First-principles data

- (001) face of bare monoclinic HfO₂, ordered monolayer of the sulfonic acid C10H5F17O3S (R-SO3H → RSO3* + H*, R = 1H,1H,2H,2H-perfluorodecyl, H* on a surface anion), 2.53 molecules per nm², 2 per cell: r2SCAN+rVV10 on rev-vdW-DF2 geometries (remark: not checked against measurements; the surface may rebuild to a lower form; includes a rearrangement of the surface) reaction energy per molecule relative to the uncoated surface and gas-phase molecules (negative = favorable) -4.18 eV
- surface-hydroxylated α-Al₂O₃(0001) with bridge-bonded OH at an areal density of 15.3 nm⁻², band of the antisymmetric Si-C stretch of CH3 bonded to Si (mixed with the Al-O stretch of OH bonded to two Al; rock of CH3 bonded to Si; 2 modes per cell) at the reacting site after the step O-H* + SiMe3(NMe2) → O-SiMe3* + HNMe2, 1.4 nm² cell: r2SCAN+rVV10 (remark: the product may have lower forms) mean length of the bonds involved in the stretch 1.879 Å, Cartesian harmonic force constant k coupling the two atoms along their bond 14.0 eV/Å², contribution of the assigned motion to the band 50 %
- Nb4 cluster adsorbed on clean GaN(101̄0), lowest form found, unreacted with the surface: r2SCAN+rVV10 (remark: this method missed its lab check; rests on an intact structure that is metastable against reacting with the surface; the flat form isn't level) reaction energy for dissociation into adsorbed fragments of 2 and 2 atoms 2.01 eV
- Si impurity replacing Hf at the 180° DW on (010) in the polar o-phase (Pca2_1) of Hf₀.₅Zr₀.₅O₂, with the tetragonal pattern kept and the polar layers in register, cations ordered in planes that alternate along c, at -1% biaxial strain across the polar axis, charge 0, defect at (0, 0, 0) of the non-polar parent's cell, one defect per 53 Å² of wall, wall moving with oxygen staying in its cation tetrahedron: HSE06 on r2SCAN+rVV10 geometries (remark: not checked against measurements) clean-wall barrier for an equal wall area 0.094 eV
- reaction of H₃PO₄ with Zr(OH)₃–OZr(OH)₃ (model compound for ZrO₂) that cleaves the Zr–O linkage in aqueous solution, 1 further explicit water, etchant at 1 mol/L, a path on which the metal first binds the new group: r2SCAN-D4/SMD//B3LYP-D4 (remark: this method missed its lab check; the metal has fewer neighbors than in many solids, so may react far more easily than its film; the metal may hold too few waters; ωB97M-V's barriers on metals are below measured ones; forms with a further bridge, which can be much lower, were left out) largest free energy barrier at 25 °C measured from the reactants or any preceding on- or off-pathway minimum 53.3 kJ/mol, per-bond log10 TST rate (rate in s⁻¹) for 1 M etchant at T = 25 °C 3.5
- polar orthorhombic (Pca21) ZrO2 with C on 1.56% of the anion sites and compensating vacancies on 1.56% of the O sites, stress-free, Zr32CO62 cell, uniform polarization reversal with the polar and spacer layers swapping roles: r2SCAN+rVV10 mean anion displacement between the two polarization states, relative to the cations 0.516 Å, effective charge of an anion over its travel -2.00 e
- polar orthorhombic (Pca21) Hf0.5Zr0.5O2 with Sc on 9.38% of the cation sites and P on 9.38% of the cation sites, stress-free, one quasi-random Hf13Zr13Sc3P3O64 cell, single domain, axis 1 the long one and 3 along the polarization as counted from fluorite: r2SCAN+rVV10 (remark: not checked against measurements) stress-form piezoelectric constant (e33) -0.33 C/m2, stress-form piezoelectric constant (e31) -0.84 C/m2, stress-form piezoelectric constant (e32) -1.08 C/m2, stress-form piezoelectric constant (e15) 0.00 C/m2, stress-form piezoelectric constant (e24) 0.85 C/m2
- ZnInGaO₄ (IGZO) (R3m), vanadium-for-Zn substitution, ordered model, charge +3, no free-carrier scattering, averaged over directions: PBEsol (partly with r2SCAN force constants) + T-matrix and Boltzmann transport (remark: the same calculation in r2SCAN missed its lab check on dopants that give free carriers; the defect's scattering is probably a little low; the real, disordered material conducts heat much less well) defect concentration for a 50% reduction in lattice thermal conductivity at 300 K 5.1e+20 cm^-3
- amorphous In-Ga oxide (In:Ga = 2:1), In atom (bonded to 6 O; 2.37 Å from the defect) at interstitial H (charge -1; as a hydroxyl; nearest metals In at 2.4 Å, In at 2.5 Å, In at 2.5 Å, In at 2.6 Å and Ga at 3.0 Å): DFT-r2SCAN (remark: not checked against measurements; a learned potential made the glass; metals trap two of the electrons, and in HSE06 such forms are almost never as stable as charge +1; includes a lasting rearrangement of the glass; without the cell's charged background, about 0.2 eV higher per unit of positive charge; with the core hole its sign may differ) In 1s XPS binding energy shift (initial-state approximation) referenced to the mean of all In sites in the defect-free film -0.37 eV, initial-state In 1s core-level binding energy shift relative to the same atom in the defect-free structure 0.14 eV
- Si (elemental silicon) (Fd3̄m), ordered Mg-for-Si substitution (1 per 16 Si sites), neutral Si15Mg cell of symmetry F-43m, in shear on (111) along [11-2], other stresses relaxed: DFT-PBEsol (remark: the structure may change to another form before the highest stress) true stress in shear at 5.2% strain 0.98 GPa, true stress in shear at 8.8% strain 2.00 GPa, true stress in shear at 12.2% strain 2.80 GPa, true stress in shear at 15.8% strain 3.39 GPa, true stress in shear at 19.2% strain 3.69 GPa, true stress in shear at 21% strain 3.64 GPa
- a shorted capacitor of wurtzite Al0.67Sc0.33N (0001) between Ir(111) electrodes, 8 cation planes thick, ordered alloy with zigzag chains of the rarer cation, fcc Ir strained to fit the film, abrupt single-domain model, polarized from bottom to top, with one N vacancy in the outermost layer at the top interface, one per 55 Å², neutral cell, planes counted from the interface that the polarization points away from: r2SCAN+rVV10 (remark: not checked against measurements) Bader charge averaged over the cations in cation plane 7 2.22 e, Bader charge averaged over the cations in cation plane 8 2.11 e
- NbAl3 (I4/mmm), Pt migration by the vacancy mechanism, on Al's site, paired with a vacancy of Al: PBEsol on r2SCAN geometries (remark: not checked against measurements; activation energies built on it missed their lab check) migration barrier in all three dimensions 2.17 eV, highest saddle-point energy for solute jumps, relative to the most stable solute–vacancy pair 2.17 eV
- zinc blende gallium(III) arsenide (F4̄3m), Te-for-As substitution neighboring a Ga vacancy defect (TeAs–VGa), in its lowest form at each charge: DD-r2SCAN (remark: the spin is unsure) (0/-1) level relative to the valence band maximum 0.29 eV, pressure derivative of the (0/-1) level position above the valence-band maximum -7 meV/GPa, pressure derivative of the (0/-1) level depth below the conduction-band minimum 121 meV/GPa
- bare Ag(111) substrate, ordered monolayer of the sulfonic acid C18H38O3S (R-SO3H → RSO3* + ½ H2, R = octadecyl): BEEF-vdW on rev-vdW-DF2 geometries (remark: not checked against measurements; a small difference, which magnifies errors) reaction energy ΔE_r per molecule inserted into the monolayer (from 3.47 to 3.97 molecules/nm², negative if downhill) 0.4 eV, reaction energy ΔE_r per molecule inserted into the monolayer (from 3.97 to 4.63 molecules/nm², negative if downhill) -2.0 eV
- wurtzite ZnO(0001) film sandwiched between Ti-terminated TiC(111) electrodes under short-circuit conditions, 8 cation planes thick, rock-salt TiC strained to fit the film, single domain: PBEsol with a finer k-mesh on r2SCAN+rVV10 geometries (remark: the same calculation in HSE06 missed its lab check; the electrode is strained by up to 5.7%; an interface reacted; sensitive to the k-mesh; a band edge is near the Fermi level in r2SCAN+rVV10, so carriers may spill into the film) n-type Schottky barrier with polarisation pointing away from the interface -1.47 eV, E_C − E_F at the interface that the polarisation points towards -0.05 eV, Φ_p (P pointing away from the interface) 2.17 eV, p-type SBH (polarization into the interface) 0.75 eV
- gaseous Ta(NtBu)Br2, name: dibromo(tert-butylimido)tantalum: binary-encounter-Bethe (BEB) theory on G0W0 levels//ωB97X-D3(BJ) (remark: not checked against measurements) peak electron-impact TICS 27.3 Å², electron energy at the ionization cross section maximum 68 eV
- Si0.5Ge0.5(100)-(2×1), with one Cl on each dimer atom, surface Cl atom (bonded to Si and Ge; 0.8 Å below the adsorbate-free surface's top heavy atom) beside intact adsorbed O2, coverage 0.82 per nm²: r2SCAN ΔSCF on r2SCAN+rVV10 geometries (remark: one random arrangement of the alloy; at best metastable, as a reacted form is lower; a bond of the surface opens) Cl 2p3/2 BE (vs. E_vac of the adsorbate-free surface, one-point calibration to experiment) 205.61 eV
- Ti substituting for Ru at the Σ7 (321)[-111] symmetric tilt grain boundary in CsCl-type RuAl, 3.0 solute atoms per nm²: DFT-r2SCAN (remark: the solute changed the boundary's structure) nearest-neighbor Ti-Ru distance (shortest) 2.36 Å, nearest-neighbor Ti-Al distance (shortest) 2.63 Å, titanium solute charge by Bader partitioning 1.23 e, segregation-induced normal expansion of the grain boundary, relative to the undecorated boundary 0.11 Å
- bixbyite In2O3 (Ia-3), Ga on In's site next to Mg on In's site, charge 0, spin 1/2, on the In site with 6 O at a mean 2.18 Å and the In site with 6 O at a mean 2.19 Å, about C1 symmetry, nucleus: O with 1 Mg at 2.09 Å and 3 In at 2.18 to 2.29 Å, 2.58 Å from the atom with the most spin: r2SCAN on HSE06 geometries (remark: a lower, rearranged state exists) ¹⁷O C_Q 2.14 MHz, ∫(ρ↑ − ρ↓) dV over the atom's Voronoi cell 0.189 electrons
- non-crystalline Ga-Zn oxide of metal composition Ga:Zn = 1:5, Zn atom (bonded to 5 O; to 4 O without the defect; 3.74 Å from the defect) at interstitial H (charge -1; as a hydroxyl; nearest metals Zn at 2.4 Å, Ga at 2.4 Å, Zn at 2.5 Å, Zn at 2.7 Å and Zn at 2.7 Å): HSE06 on r2SCAN geometries (remark: such values missed their lab check; a learned potential made the glass; metals trap two of the electrons, and in HSE06 such forms are almost never as stable as charge +1; includes a lasting rearrangement of the glass) ⁶⁷Zn NMR quadrupolar coupling parameter C_Q 16.3 MHz
- formation of HCO* and OH* from HCOOH* on iridium (211) precovered with CH₂CHCH₂ at an areal density of 1.8 × 10¹⁴ cm⁻², 1.09 nm² cell: RPBE//rev-vdW-DF2 (remark: any barrier to entering the layer is left out) apparent activation energy relative to the gas-phase reactant 0.38 eV
- Mo (molybdenum) (Im3̄m), substitutional Bi (Mo site) at the mixed-character 1/2⟨111⟩ dislocation with 71° between line and Burgers vector, Burgers vector 1/2⟨111⟩, line along ⟨111⟩, glide plane (110), one defect per 8.1 Å of line: DFT-PBEsol shortest bond length of Bi at the dislocation core 2.77 Å, Löwdin Q(Bi), core site -0.07 e, distance of the lowest-energy site from the dislocation core centre 2.3 Å, Voronoi excess volume of its most favourable core site before segregation 12.4 %
- non-crystalline Ga-Zn oxide of metal composition Ga:Zn = 5:1, Zn atom (bonded to 4 O at 1.94 to 2.06 Å), defect-free, quenched sample 5: DFT-r2SCAN (remark: such values missed their lab check; a learned potential made the glass) ⁶⁷Zn NMR quadrupolar coupling parameter C_Q -14.4 MHz, asymmetry parameter η of the electric field gradient tensor 0.67
- reaction Hf(CH3O)(MeCp)(CH3)* → Hf(CH3O)(MeCp)* + CH3* on Si-terminated HfSi(210) (axes b < c < a): r2SCAN+rVV10//rev-vdW-DF2 (remark: the same calculation in rev-vdW-DF2 missed its lab check) intrinsic activation energy of the surface step, from the adsorbed reactant 1.02 eV